PBEsol (partly with r2SCAN force constants) + T-matrix and Boltzmann transport gives an iron substitutional (Fe_Si) in Si (defect charge -1, spin moment 1 μB, 1×10²⁰ defects per cm³, phonon-electron scattering not included) (remark: the same calculation in r2SCAN missed its lab check on dopants that give free carriers; leaves out scattering by the defect's spin or reorientation; rough, as its electronic state depends on the k-points) a lattice thermal conductivity suppression (1 − κL/κL,0) at room temperature of 68 % and an extra thermal resistivity at room temperature of 16 m K/kW.
PBEsol (partly with r2SCAN force constants) + T-matrix and Boltzmann transport gives a copper-for-carbon substitution (Cu_C) in 3C-SiC (charge state +3, off-site Cu (interstitial–vacancy-like), free-carrier scattering neglected, defect concentration 1×10²⁰ cm⁻³) (remark: the same calculation in r2SCAN missed its lab check on dopants that give free carriers; the defect's scattering is probably a little low; may not be converged in the phonon mesh; from a small supercell, whose images affect the defect strongly) a lattice thermal conductivity suppression (1 − κL/κL,0) at room temperature of 67 % and an extra thermal resistivity at room temperature of 4.2 m K/kW.
r2SCAN + T-matrix and Boltzmann transport predicts that an arsenic-for-nitrogen substitution (As_N) in c-BN (charge state +2, free-carrier scattering neglected, defect concentration 1 × 10²⁰ cm⁻³) (remark: this method missed its lab check on dopants that give free carriers; the defect's scattering is probably a little low; rough, as its electronic state depends on the k-points; the force constants are rough) has a lattice thermal conductivity suppression (1 − κL/κL,0) at room temperature of 72 % and an extra thermal resistivity at room temperature of 3.2 m K/kW.
r2SCAN + T-matrix and Boltzmann transport gives oxygen at an interstitial site (O_i) in GaN (defects of charge -2 at 1×10²⁰ cm⁻³, no scattering by free electrons or holes, mean over crystal directions) (remark: this method missed its lab check on dopants that give free carriers; the defect's scattering is probably a little low) a lattice thermal conductivity suppression (1 − κL/κL,0) at room temperature of 60 % and an extra thermal resistivity at room temperature of 6.1 m K/kW.